LiH2N, Ni substituting for Li in a sheet, 25% Ni by v2-sregTM => ionization energy 3.94 eV
RbNaMgO2 (space group C2/c), (001) surface, 4.6 Å film by r2SCAN+D3(BJ) => ionization energy 3.44 eV
rock-salt SnTe (space group Fm-3m), (11-20) surface, 13.3 Å film by DFT (PBEsol) => ionization energy 4.44 eV
cubic Tl₂ReCl₆(111) (space group Fm3̄m), 11.2 Å thick film by BLYP (remark: not the ground state) => ionization energy 5.19 eV